crystal & space group & system & functional & remark & highest zone-center phonon frequency [cm-1] \\
\hline
trigonal ZrSiC$_{2}$ & P3m1, #156 & (0001)-plane biaxial strain: -2% & DFT-PBEsol & without LO-TO splitting & 858 \\
tetragonal Nb$_{4}$Ir$_{3}$P$_{8}$ & P-4m2, #115 & - & PET-OMat-S (machine-learned potential) & without LO-TO splitting & 370 \\
AlB2-type HfB$_{2}$ & P6/mmm, #191 & +3% uniaxial deformation along [0001] & PET-OMat-S (machine-learned potential) & without LO-TO splitting & 811 \\
hexagonal Ag$_{4}$SrCS & P-6m2, #187 & - & SevenNet-l3i5 (machine-learned potential) & without LO-TO splitting & 405 \\
trigonal Sc$_{2}$GaN$_{3}$ & P-3m1, #164 & (0001)-plane biaxial strain: -0.75% & DFT-PBE & without LO-TO splitting & 641 \\
L12 Cu$_{3}$Au & Pm-3m, #221 & - & EAM (force field) & without LO-TO splitting & 223 \\
CsCl-type AgZn & - & - & PET-OMAD-S (machine-learned potential) & without LO-TO splitting & 162 \\
KPb2PCl2 & P-6m2 & at 2 GPa & DFT-PBEsol & without LO-TO splitting & 250 \\
trigonal Al$_{2}$AsSb & P3m1, #156 & - & DFT-PBE & without LO-TO splitting & 345 \\
tetragonal YAlN$_{2}$ & P4/mmm, #123 & - & PET-OMat-S (machine-learned potential) & without LO-TO splitting & 609 \\
tetragonal NaGa$_{4}$ & I4/mmm, #139 & - & DFT-PBE & without LO-TO splitting & 237 \\
hexagonal SrAuAs & P6$_{3}$/mmc, #194 & - & RPBE & without LO-TO splitting & 142 \\